CCSD(T)//ωB97X-D3(BJ) gives the gas-phase dissociation GaF2Br → GaFBr + F (remark: not checked against measurements) a bond dissociation energy at 0 K of 5.24 eV.

PBE0-D3(BJ)//ωB97X-D3(BJ) predicts that the removal of one chlorine atom from an isolated SnFCl molecule to leave SnF (remark: not checked against measurements) has a bond dissociation energy at 0 K of 4.03 eV.

r2SCAN-D4//ωB97X-D3(BJ) gives the removal of one nitrogen atom from an isolated HN3 molecule to leave N2H (parent molecule: hydrazoic acid) (remark: not checked against measurements) a bond dissociation energy at 0 K of 4.53 eV.

r2SCAN-D4//ωB97X-D3(BJ) predicts that the removal of one chlorine atom from an isolated GaH2Cl molecule to leave GaH2 (remark: not checked against measurements) has a bond dissociation energy at 0 K of 4.54 eV.

CCSD(T)//ωB97X-D3(BJ) predicts that the gas-phase dissociation BH2(NHtBu) → BH2 + NHtBu (remark: not checked against measurements) has a bond dissociation energy at 0 K of 5.84 eV.

CCSD(T)//ωB97X-D3(BJ) gives the reaction Re(NH2)(g) → Re(g) + NH2(g) (remark: not checked against measurements) a bond dissociation energy at 0 K of 2.49 eV.

PBE0-D3(BJ)//ωB97X-D3(BJ) gives the loss of AsH3 from AlH(AsH3) to give AlH in the gas phase (remark: not checked against measurements; the neutral has a lower form) a bond dissociation energy at 0 K of 0.28 eV.

B2GP-PLYP-D3(BJ)//ωB97X-D3(BJ) predicts that the gas-phase dissociation Ru(OMe)2 → Ru(OMe) + OCH3 (remark: not checked against measurements) has a bond dissociation energy at 0 K of 3.51 eV.

PBE0-D3(BJ)//ωB97X-D3(BJ) predicts that the gas-phase dissociation Mo(EtCp)(CO)2(NO) → Mo(EtCp)(CO)2 + NO (remark: not checked against measurements) has a bond dissociation energy at 0 K of 3.45 eV.

B2GP-PLYP-D3(BJ)//ωB97X-D3(BJ) gives the gas-phase dissociation GaH3(SMe2) → GaH3 + Me2S (remark: not checked against measurements) a bond dissociation energy at 0 K of 0.77 eV.

PBE0-D3(BJ)//ωB97X-D3(BJ) gives the gas-phase dissociation Htfac → CF3C(OH)CHC(O)CH2 + H (parent molecule: trifluoroacetylacetone (enol)) (remark: not checked against measurements) a bond dissociation energy at 0 K of 3.93 eV.

r2SCAN-D4//ωB97X-D3(BJ) predicts that the removal of one hydrogen atom from an isolated SiH2F2 molecule to leave SiHF2 (remark: not checked against measurements) has a bond dissociation energy at 0 K of 3.87 eV.

r2SCAN-D4//ωB97X-D3(BJ) predicts that the gas-phase dissociation CuCl(SMe2) → CuCl + Me2S (remark: not checked against measurements) has a bond dissociation energy at 0 K of 2.06 eV.

r2SCAN-D4//ωB97X-D3(BJ) gives the gas-phase dissociation Hf(NMe2)3(OEt) → Hf(NMe2)3 + OEt (remark: not checked against measurements; a structure keeps a stray imaginary mode) a bond dissociation energy at 0 K of 5.02 eV.

PBE0-D3(BJ)//ωB97X-D3(BJ) gives the gas-phase dissociation SnF4(NCMe) → SnF4 + MeCN (NCMe: acetonitrile) (remark: not checked against measurements) a bond dissociation energy at 0 K of 0.76 eV.

PBE0-D3(BJ)//ωB97X-D3(BJ) predicts that the gas-phase dissociation Hhfac → CF3C(OH)CC(O)CF3 + H (parent molecule: hexafluoroacetylacetone (enol)) (remark: not checked against measurements) has a bond dissociation energy at 0 K of 4.94 eV.

r2SCAN-D4//ωB97X-D3(BJ) predicts that the removal of one sulfur atom from an isolated WSF2 molecule to leave WF2 (remark: not checked against measurements; a ground state's spin is unsure) has a bond dissociation energy at 0 K of 5.87 eV.

ωB97M-V//ωB97X-D3(BJ) predicts that the gas-phase dissociation Ni(CO)2(N2) → Ni(CO)2 + N2 (remark: not checked against measurements) has a bond dissociation energy at 0 K of 0.51 eV.

r2SCAN-D4//ωB97X-D3(BJ) predicts that the gas-phase dissociation AlMe3(NHMe2) → AlMe3 + HNMe2 (remark: not checked against measurements) has a bond dissociation energy at 0 K of 1.19 eV.

r2SCAN-D4//ωB97X-D3(BJ) predicts that the gas-phase dissociation AsHMe2 → AsMe2 + H (remark: not checked against measurements) has a bond dissociation energy at 0 K of 2.97 eV.

CCSD(T)//ωB97X-D3(BJ) gives the removal of one sulfur atom from an isolated TaS2 molecule to leave TaS (remark: not checked against measurements; a ground state's spin is unsure) a bond dissociation energy at 0 K of 5.15 eV.

r2SCAN-D4//ωB97X-D3(BJ) gives the gas-phase dissociation YHEt2 → YHEt + C2H5 (remark: not checked against measurements) a bond dissociation energy at 0 K of 2.64 eV.

B2GP-PLYP-D3(BJ)//ωB97X-D3(BJ) predicts that the gas-phase dissociation AlCl(NHMe) → Al(NHMe) + Cl (remark: not checked against measurements) has a bond dissociation energy at 0 K of 3.36 eV.

PBE0-D3(BJ)//ωB97X-D3(BJ) predicts that the gas-phase dissociation NbCl5(PH3) → NbCl4(PH3) + Cl (remark: not checked against measurements) has a bond dissociation energy at 0 K of 2.91 eV.